Computed values

Compound	Space group	Method	Result
Sr₃Ni₂CmO₈	Amm2, #38	r2SCAN+U	Cm-site μ_spin magnitude (incl. SO coupling) 6.18 μB; net spin moment with SOC 7.83 μB per formula unit
As₃C₃Ta₂V₄	C2/c, #15	r2SCAN	V spin moment magnitude (with SOC) 0.51 μB
FeGa₂Ir₄Mn	P4/mmm, #123	r2SCAN	Mn spin moment magnitude (with SOC) 3.78 μB; Fe spin moment magnitude (with SOC) 3.41 μB; Ir spin moment magnitude (with SOC) 0.45 μB; net spin moment with SOC 8.98 μB per formula unit
EuMo₂O₈Tl	P4/nnc, #126	r2SCAN	Eu spin moment magnitude (with SOC) 5.96 μB; net spin moment with SOC 5.98 μB per formula unit
CaCoN₄Np₂	Cmcm, #63	r2SCAN	Co spin moment magnitude (with SOC) 1.83 μB; Np spin moment magnitude (with SOC) 2.16 μB; N spin moment magnitude (with SOC) 0.17 μB; net spin moment with SOC 2.74 μB per formula unit
gadolinium polonide	P6̄m2, #187	r2SCAN+rVV10	Gd spin moment magnitude (with SOC) 7.40 μB; net spin moment with SOC 7.93 μB per formula unit
Cr₂O₈PoSn	Cmmm, #65	r2SCAN+U	Cr spin moment magnitude (with SOC) 2.33 μB
Co₂Ir₂Ni₅	P1̄, #2	r2SCAN	Co spin moment magnitude (with SOC) 1.98 μB; Ni spin moment magnitude (with SOC) 0.82 μB; Ir spin moment magnitude (with SOC) 0.50 μB; net spin moment with SOC 8.50 μB per formula unit
NaRb₂Se₄U	P2/m, #10	r2SCAN+rVV10	U spin moment magnitude (with SOC) 1.20 μB
CaO₄Pu	R3̄m, #166	r2SCAN+U	Pu spin moment magnitude (with SOC) 1.87 μB
Ra2PuO2(PO4)2	C2/m	r2SCAN	Pu spin moment magnitude (with SOC) 1.56 μB; net spin moment with SOC 1.92 μB per formula unit
Br₆LiRuTl	P312, #149	r2SCAN+rVV10	Ru spin moment magnitude (with SOC) 1.27 μB
NbVIr2	P4/mmm	r2SCAN	V spin moment magnitude (with SOC) 1.36 μB
K₄Te₈UY₃	R3̄m, #166	r2SCAN+rVV10	U spin moment magnitude (with SOC) 2.67 μB; net spin moment with SOC 2.89 μB per formula unit
Gd3YC2Te2	P3m1	r2SCAN	Gd spin moment magnitude (with SOC) 6.95 μB; net spin moment with SOC 6.99 μB per formula unit
At₃CsEu	Cmcm, #63	r2SCAN+rVV10	Eu spin moment magnitude (with SOC) 6.93 μB
AtSeTa	F4̄3m, #216	r2SCAN+rVV10	Ta spin moment magnitude (with SOC) 0.24 μB
Fe₂Pt₃Zn	P4/mmm, #123	r2SCAN	Fe spin moment magnitude (with SOC) 3.33 μB; net spin moment with SOC 7.32 μB per formula unit
NiPt₂Rh	P4/mmm, #123	r2SCAN	Ni spin moment magnitude (with SOC) 0.97 μB; Rh spin moment magnitude (with SOC) 0.85 μB; Pt spin moment magnitude (with SOC) 0.41 μB; net spin moment with SOC 2.53 μB per formula unit
Co₄Si₁₄Yb₅	P2₁/c, #14	r2SCAN	Yb spin moment magnitude (with SOC) 0.18 μB; net spin moment with SOC 0.17 μB per formula unit
Bi₂MgNiO₆	P2₁/c, #14	r2SCAN+U	Ni spin moment magnitude (with SOC) 1.67 μB
LaNi2Pt3	P6/mmm	r2SCAN	Ni spin moment magnitude (with SOC) 0.00 μB
Y3Fe3Bi	P63/m	r2SCAN	Y spin moment magnitude (with SOC) 0.21 μB; Fe spin moment magnitude (with SOC) 2.66 μB; net spin moment with SOC 6.07 μB per formula unit
CaF₈Li₂Np	C2, #5	r2SCAN	Np spin moment magnitude (with SOC) 2.49 μB